| Crystal | Case | Theory | Remark | Lower limit of log10 of the uptake rate on oxidised Cu over that on SiOCH at 150 °C | log10 of the oxidized-Cu/SiOCH uptake rate ratio, upper limit, at 150 °C |
|---|---|---|---|---|---|
| Cu2O(100) model of Cu native oxide (5.6 bridging OH nm⁻²) compared with the methylated amorphous SiO2 model of SiOCH (2.8 Si-CH3 nm⁻², 1.4 OH nm⁻²) | initial uptake of bis(ethylcyclopentadienyl)ruthenium after the inhibitor (dimethylamino)trimethylsilane (100 Pa; a layer with a one-molecule gap in each cell wherever it stays, which leaves SiOCH with none), precursor partial pressure 10 Pa | transition-state theory on optB88-vdW//r2SCAN+rVV10 (no better than guessing on published processes) | r2SCAN+rVV10 missed its lab check on sticking probabilities; first steps on ideal surfaces, not a film's selectivity; one patch of a glass that a learned potential made; the limits are for a further step that takes 1 s or no time; the slab may have a lower form; this approach missed its lab check on selectivity; uptake on SiOCH may be too high; uptake on oxidised Cu is rough | 0.7 | 4.4 |